First-principles data

compound, space group, method, theoretical lowest direct band-gap energy E_dir [eV]
AlB₇N₈, Cmm2, PBE0@PBE, 6.157